amorphous multicomponent oxide with In, Ga and Zn cations in a mole ratio of 2:1:2, Zn atom (neighbours O at 1.90, 1.96 and 1.97 Å; H at 1.70 Å; nearest metal Zn at 2.66 Å; 1.7 Å from the defect) at an O vacancy with one H 2.3 Å away (charge -1; as H on metal; the missing O was bonded to 2 In and 1 Zn; the metals nearest to the vacant site are In at 1.6 Å, In at 1.8 Å, Zn at 2.3 Å, Zn at 2.8 Å and Zn at 3.3 Å)
functional: r2SCAN meta-GGA
remark: such values missed their lab check; a learned potential made the glass; metals trap two of the electrons, and in HSE06 such forms are almost never as stable as charge +1
C_Q(⁶⁷Zn): -7.8 MHz
quadrupolar asymmetry parameter η_Q: 0.87

amorphous Ga-Zn oxide (Ga:Zn = 2:1), Zn atom (bonded to 5 O; 3.62 Å from the defect) at an O vacancy holding one H (charge -1; as H on metal; the missing O was bonded to 2 Ga and 1 Zn; nearest metals Ga at 1.4 Å, Zn at 1.8 Å, Ga at 2.2 Å, Ga at 3.1 Å and Ga at 3.2 Å)
functional: HSE06 on r2SCAN geometries
remark: such values missed their lab check; a learned potential made the glass; metals trap two of the electrons; the sign means little, as η is near 1
C_Q(⁶⁷Zn): -18.2 MHz

amorphous Ga-Zn oxide (Ga:Zn = 1:1), Zn atom (bonded to 2 O and 1 H; to 3 O without the defect; 1.71 Å from the defect) at an O vacancy holding one H (charge +1; as H on metal; the missing O was bonded to 2 Ga and 1 Zn; nearest metals Ga at 1.8 Å, Zn at 2.0 Å, Ga at 2.8 Å, Ga at 3.5 Å and Ga at 3.6 Å)
functional: r2SCAN meta-GGA
remark: such values missed their lab check; a learned potential made the glass
C_Q(⁶⁷Zn): 43.2 MHz
quadrupolar asymmetry parameter η_Q: 0.32

non-crystalline In-Zn oxide of metal composition In:Zn = 1:2, Zn atom (bonded to 4 O at 1.95 to 2.07 Å), defect-free, quenched sample 4
functional: LAK on r2SCAN geometries
remark: such values missed their lab check; a learned potential made the glass
C_Q(⁶⁷Zn): -24.9 MHz

amorphous multicomponent oxide with In, Ga and Zn cations in a mole ratio of 3:2:1, Zn atom (bonded to 4 O; to 5 O without the defect; 1.94 Å from the defect) at an O vacancy (charge 0; the missing O was bonded to 3 In and 1 Zn; nearest metals In at 1.9 Å, Zn at 1.9 Å, In at 2.1 Å, In at 3.2 Å and Zn at 3.5 Å)
functional: r2SCAN meta-GGA
remark: such values missed their lab check; a learned potential made the glass; it may ionize in a larger cell
C_Q(⁶⁷Zn): 20.0 MHz
quadrupolar asymmetry parameter η_Q: 0.89

amorphous Ga-Zn oxide (Ga:Zn = 1:5), Zn atom (bonded to 4 O; 3.12 Å from the defect) at an O vacancy holding one H (charge +1; as H on metal; the missing O was bonded to 1 Ga and 2 Zn; nearest metals Zn at 1.7 Å, Zn at 1.9 Å, Ga at 2.4 Å, Zn at 2.8 Å and Zn at 2.8 Å)
functional: LAK on r2SCAN geometries
remark: such values missed their lab check; a learned potential made the glass
C_Q(⁶⁷Zn): 28.8 MHz

amorphous multicomponent oxide with In, Ga and Zn cations in a mole ratio of 1:1:2, Zn atom (bonded to 3 O; to 4 O without the defect; 2.17 Å from the defect) at an O vacancy holding one H (charge +1; as H on metal; the missing O was bonded to 1 Ga and 3 Zn; nearest metals Zn at 1.8 Å, Zn at 1.8 Å, Zn at 2.2 Å, Ga at 2.7 Å and Zn at 3.3 Å)
functional: HSE06 on r2SCAN geometries
remark: such values missed their lab check; a learned potential made the glass
C_Q(⁶⁷Zn): 46.0 MHz

amorphous multicomponent oxide with In, Ga and Zn cations in a mole ratio of 1:4:1, Zn atom (bonded to 4 O; 2.86 Å from the defect) at interstitial H (charge -1; as a hydroxyl; nearest metals Ga at 2.3 Å, Zn at 2.6 Å, Ga at 2.6 Å, In at 2.8 Å and Zn at 2.9 Å)
functional: HSE06 on r2SCAN geometries
remark: such values missed their lab check; a learned potential made the glass; metals trap two of the electrons, and in HSE06 such forms are almost never as stable as charge +1; includes a lasting rearrangement of the glass
C_Q(⁶⁷Zn): -26.5 MHz

amorphous In-Ga-Zn oxide (In:Ga:Zn = 1:1:4), Zn atom (bonded to 3 O and 1 H; to 4 O without the defect; 1.80 Å from the defect) at an O vacancy holding one H (charge -1; as H on metal; the missing O was bonded to 1 In, 1 Ga and 2 Zn; nearest metals Ga at 1.9 Å, Zn at 2.1 Å, In at 2.4 Å, Zn at 2.6 Å and In at 3.3 Å)
functional: LAK on r2SCAN geometries
remark: such values missed their lab check; a learned potential made the glass; it may ionize in a larger cell; metals trap two of the electrons, and in HSE06 such forms are almost never as stable as charge +1
C_Q(⁶⁷Zn): -24.4 MHz

non-crystalline Ga-Zn oxide of metal composition Ga:Zn = 1:2, Zn atom (bonded to 4 O; 3.40 Å from the defect) at interstitial H (charge -1; as a hydroxyl; nearest metals Zn at 2.2 Å, Zn at 2.4 Å, Zn at 2.4 Å, Zn at 2.4 Å and Zn at 2.7 Å)
functional: r2SCAN meta-GGA
remark: such values missed their lab check; a learned potential made the glass; metals trap two of the electrons, and in HSE06 such forms are almost never as stable as charge +1; includes a lasting rearrangement of the glass
C_Q(⁶⁷Zn): -13.2 MHz
quadrupolar asymmetry parameter η_Q: 0.46

amorphous multicomponent oxide with In, Ga and Zn cations in a mole ratio of 2:1:3, Zn atom (bonded to 4 O; 3.18 Å from the defect) at an O vacancy (charge 0; the missing O was bonded to 2 In, 1 Ga and 1 Zn; nearest metals In at 2.3 Å, In at 2.4 Å, Zn at 2.5 Å, Ga at 3.0 Å and Zn at 3.2 Å)
functional: HSE06 on r2SCAN geometries
remark: such values missed their lab check; a learned potential made the glass
C_Q(⁶⁷Zn): -17.7 MHz

non-crystalline In-Zn oxide of metal composition In:Zn = 1:5, Zn atom (bonded to 4 O; 3.56 Å from the defect) at an O vacancy (charge +2; the missing O was bonded to 2 In and 2 Zn; nearest metals Zn at 2.0 Å, In at 2.4 Å, Zn at 2.6 Å, In at 2.9 Å and Zn at 3.3 Å)
functional: HSE06 on r2SCAN geometries
remark: such values missed their lab check; a learned potential made the glass
C_Q(⁶⁷Zn): 10.8 MHz

amorphous multicomponent oxide with In, Ga and Zn cations in a mole ratio of 1:3:6, Zn atom (bonded to 3 O; to 4 O without the defect; 2.08 Å from the defect) at an O vacancy (charge 0; the missing O was bonded to 1 Ga and 3 Zn; nearest metals Ga at 1.6 Å, Zn at 1.6 Å, Zn at 2.1 Å, Zn at 2.4 Å and Ga at 3.4 Å)
functional: r2SCAN meta-GGA
remark: such values missed their lab check; a learned potential made the glass
C_Q(⁶⁷Zn): 37.6 MHz
quadrupolar asymmetry parameter η_Q: 0.58

non-crystalline In-Zn oxide of metal composition In:Zn = 1:1, Zn atom (bonded to 4 O; 2.73 Å from the defect) at an O vacancy (charge +2; the missing O was bonded to 2 In and 2 Zn; nearest metals In at 2.1 Å, In at 2.2 Å, Zn at 2.4 Å, Zn at 2.7 Å and Zn at 3.3 Å)
functional: HSE06 on r2SCAN geometries
remark: such values missed their lab check; a learned potential made the glass
C_Q(⁶⁷Zn): -34.2 MHz

non-crystalline In-Zn oxide of metal composition In:Zn = 5:1, Zn atom (bonded to 5 O at 1.98 to 2.36 Å), defect-free, quenched sample 6
functional: r2SCAN with semicore states
remark: such values missed their lab check; a learned potential made the glass
C_Q(⁶⁷Zn): -25.0 MHz

non-crystalline In-Zn oxide of metal composition In:Zn = 2:1, Zn atom (bonded to 4 O at 1.95 to 2.16 Å), defect-free, quenched sample 8
functional: r2SCAN with semicore states
remark: such values missed their lab check; a learned potential made the glass
C_Q(⁶⁷Zn): -25.1 MHz